First-principles data

DFT-HSE06 run on interface-adjacent O vacancy for o-HfO2(100) on a-SiO2, in orthorhombic HfO2, 0.3 Å from interface 2, at a mixed 2Hf/1Si coordinated site (remark: one site in one model; a metastable level; a nearby site is lower; a lower state of another sort isn't counted; this method missed its lab check; includes rebonding) finished: vertical level above valence band of orthorhombic HfO2 (charge +1 to 0) = 4.38 eV, relaxation energy after the vertical transition (charge +1 to 0) = 1.88 eV, vertical level above valence band of orthorhombic HfO2 (charge 0 to +1) = 0.75 eV, relaxation energy after the vertical transition (charge 0 to +1) = 1.75 eV, mass-weighted displacement ΔQ between the charge states (+1/0) = 10.8 amu^½ Å